Computed values

At the DFT (r2SCAN) level, Nb2Co4P3 in P-62m shows a magnetic moment of 0.28 μB per atom.
At the DFT (r2SCAN) level, PmAu5 in F-43m (remark: 4f moments left out) shows a magnetic moment of 0.00 μB per atom.
According to r2SCAN+U, VTiO4 in P2/c has a magnetic moment of 0.17 μB per atom.
According to r2SCAN+rVV10, Ni2TiMgSb2 in I-42d has a magnetic moment of 0.00 μB per atom.
According to r2SCAN+rVV10, NaY(SO4)2 in C2/m has a magnetic moment of 0.00 μB per atom.
At the DFT (r2SCAN) level, In4La3Ge in I4/mcm shows a magnetic moment of 0.00 μB per atom.
According to DFT (r2SCAN), MnAg24Sb7O32 in C2 (remark: the magnetic order is undecided) has a magnetic moment of 0.06 μB per atom.
At the hybrid DFT (HSE06) level, Bi4Mn3ScO12 in C2 (remark: the magnetic order is undecided) shows a magnetic moment of 0.60 μB per atom.
At the r2SCAN+D4 level, Ge8Te7S in P-1 shows a magnetic moment of 0.00 μB per atom.
According to DFT (r2SCAN), Ir3TiO8 in Immm has a magnetic moment of 0.00 μB per atom.
At the r2SCAN+rVV10 level, MoMgB4 in P6/mmm shows a magnetic moment of 0.00 μB per atom.
At the r2SCAN+rVV10 level, AgKTeS3 in P21/c shows a magnetic moment of 0.00 μB per atom.